Ca2Pd6InB in C2/m was studied in r2SCAN, where its unscreened plasma energy of free electrons equals 4.02 eV, its least unscreened plasma energy over polarisations equals 3.54 eV, its lowest plasmon equals 9.95 eV, its plasmonic quality −ε1/ε2 at 633 nm equals 0.10, its sunlight absorbed by an opaque piece equals 42 % and its daylight through a 10 nm film equals 26 %.
tetragonal La2PdAl7 in I41md was studied in r2SCAN, where its unscreened plasma energy of free electrons equals 3.00 eV, its least unscreened plasma energy over polarisations equals 2.39 eV, its lowest plasmon equals 13.45 eV, its plasmonic quality −ε1/ε2 at 633 nm equals 0.10, its sunlight absorbed by an opaque piece equals 38 % and its daylight through a 10 nm film equals 19 %.
monoclinic CaMgCuGa in C2/m was studied in r2SCAN, where its unscreened plasma energy of free electrons equals 4.42 eV, its least unscreened plasma energy over polarisations equals 3.93 eV, its lowest plasmon equals 12.18 eV, its plasmonic quality −ε1/ε2 at 633 nm equals 0.72, its sunlight absorbed by an opaque piece equals 35 % and its daylight through a 10 nm film equals 28 %.
Within r2SCAN, tetragonal MoIr5Ga4 in P4/mmm is found to have a unscreened plasma energy of free electrons of 5.32 eV, a least unscreened plasma energy over polarisations of 5.02 eV, a lowest plasmon of 22.58 eV, a plasmonic quality −ε1/ε2 at 633 nm of 0.05, a sunlight absorbed by an opaque piece of 40 % and a daylight through a 10 nm film of 26 %.
Within r2SCAN, rhombohedral IrPt2Cu in R-3m is found to have a unscreened plasma energy of free electrons of 6.14 eV, a least unscreened plasma energy over polarisations of 4.35 eV, a plasmonic quality −ε1/ε2 at 633 nm of 0.87, a sunlight absorbed by an opaque piece of 22 %, a daylight through a 10 nm film of 17 % and a width of hyperbolic range of 0.00 eV.
tetragonal Sr2AgAu3Al4 in P-4m2 was studied in r2SCAN, where its unscreened plasma energy of free electrons equals 4.77 eV, its least unscreened plasma energy over polarisations equals 3.02 eV, its lowest plasmon equals 8.58 eV, its plasmonic quality −ε1/ε2 at 633 nm equals 0.67, its sunlight absorbed by an opaque piece equals 30 % and its daylight through a 10 nm film equals 30 %.
NbNiRhPt in I-4m2 was studied in r2SCAN, where its unscreened plasma energy of free electrons equals 4.57 eV, its least unscreened plasma energy over polarisations equals 4.44 eV, its lowest plasmon equals 22.17 eV, its sunlight absorbed by an opaque piece equals 40 %, its daylight through a 10 nm film equals 12 % and its width of hyperbolic range equals 0.00 eV.
Within r2SCAN, tetragonal LaHfTaIr2 in I-4m2 is found to have a unscreened plasma energy of free electrons of 4.06 eV, a least unscreened plasma energy over polarisations of 3.03 eV, a lowest plasmon of 13.99 eV, a sunlight absorbed by an opaque piece of 47 %, a daylight through a 10 nm film of 24 % and a width of hyperbolic range of 0.00 eV.
Within r2SCAN, RhPd2Zn3 in P4/mmm is found to have a unscreened plasma energy of free electrons of 5.54 eV, a least unscreened plasma energy over polarisations of 5.30 eV, a plasmonic quality −ε1/ε2 at 633 nm of 0.34, a sunlight absorbed by an opaque piece of 39 %, a daylight through a 10 nm film of 29 % and a width of hyperbolic range of 0.00 eV.
Within r2SCAN, ZrTi3Cu2 in P4mm is found to have a unscreened plasma energy of free electrons of 3.04 eV, a least unscreened plasma energy over polarisations of 2.29 eV, a lowest plasmon of 15.62 eV, a plasmonic quality −ε1/ε2 at 633 nm of 0.01, a sunlight absorbed by an opaque piece of 39 % and a daylight through a 10 nm film of 16 %.
orthorhombic VRh2Pt in Amm2 was studied in r2SCAN, where its unscreened plasma energy of free electrons equals 3.86 eV, its least unscreened plasma energy over polarisations equals 3.72 eV, its lowest plasmon equals 10.11 eV, its sunlight absorbed by an opaque piece equals 31 %, its daylight through a 10 nm film equals 6 % and its width of hyperbolic range equals 0.00 eV.
Within r2SCAN, ScNi4Zn in F-43m is found to have a unscreened plasma energy of free electrons of 4.03 eV, a lowest plasmon of 12.32 eV, a plasmonic quality −ε1/ε2 at 633 nm of 0.91, a sunlight absorbed by an opaque piece of 35 %, a daylight through a 10 nm film of 29 % and a mean interband ε2 from 800 to 2500 nm of 58.
Hf6WBi2 in P-62m was studied in r2SCAN, where its unscreened plasma energy of free electrons equals 2.28 eV, its least unscreened plasma energy over polarisations equals 1.85 eV, its lowest plasmon equals 17.73 eV, its sunlight absorbed by an opaque piece equals 45 %, its daylight through a 10 nm film equals 22 % and its width of hyperbolic range equals 0.00 eV.
RhCu8Zn6 in R-3 was studied in r2SCAN, where its unscreened plasma energy of free electrons equals 5.54 eV, its least unscreened plasma energy over polarisations equals 5.02 eV, its lowest plasmon equals 12.75 eV, its plasmonic quality −ε1/ε2 at 633 nm equals 0.78, its sunlight absorbed by an opaque piece equals 29 % and its daylight through a 10 nm film equals 30 %.
Within r2SCAN+U, Sr3Mn2IrO9 in P-3m1 is found to have a unscreened plasma energy of free electrons of 1.86 eV, a least unscreened plasma energy over polarisations of 1.41 eV, a lowest plasmon of 11.23 eV, a sunlight absorbed by an opaque piece of 69 %, a daylight through a 10 nm film of 56 % and a width of hyperbolic range of 0.00 eV.
Within r2SCAN, orthorhombic Cu2PSe3 in Imm2 is found to have a unscreened plasma energy of free electrons of 2.84 eV, a least unscreened plasma energy over polarisations of 0.90 eV, a lowest plasmon of 18.24 eV, a sunlight absorbed by an opaque piece of 63 %, a daylight through a 10 nm film of 48 % and a width of hyperbolic range of 0.25 eV.